First-principles data

Calculations on substitutional Sc in diamond cubic silicon (net charge +1, off-centre Sc in the optimised geometry) with HSE (remark: rough, as its electronic state depends on the k-points; rough, as it relaxed to another structure than r2SCAN's; that move may be an artifact of one k-point; rough, as its distortion may be an artifact of one k-point) yield an interatomic distance between Sc and the 4th nearest of the silicon atoms neighboring it or its starting position of 2.74 angstrom and a Sc–Si bond-stretching force constant (4th closest Si atom among the neighbours of Sc and of its original site) of 4.8 eV/Å².